Simulation summary

## Al1 N1 (P63mc), ordered alloy with Sc substituting for 1 of 4 Al atoms, wurtzite, charge-neutral Al3ScN4 cell, space group P3m1, Sc occupying entire (0001) planes, (10-10)[-12-10] shear with all other stress components relaxed
RPBE results
remark: not checked against measurements; earlier instabilities weren't tested
ideal shear strength (first maximum of the true stress): 12.9 GPa
engineering shear strain γ at the ideal shear strength: 21 %
relative change in theoretical shear strength compared with the undoped material: -28.5 %

## Si (Fd-3m), shear plane (001), shear direction [110], remaining stresses zero
r²SCAN results
remark: this method missed its lab check
ideal shear strength (first maximum of the true stress): 16.9 GPa
theoretical shear strength normalised by the shear modulus: 0.204